DFT results

[r2SCAN on r2SCAN+rVV10 geometries] bare Cu(111), surface Cu atom (bonded to 9 Cu, and to Sn of the adsorbate; level with the adsorbate-free surface's top heavy atom; one of 2 alike) beside reacted SnCl4 (split into Cl2Sn (on Cu) and 2 × Cl (on Cu)), coverage 1.14 per nm² (remark: other products may be lower): Bader charge of Cu (ground state) = -0.05 e, Bader charge of Cu (with the core hole, counting its charge) = 0.45 e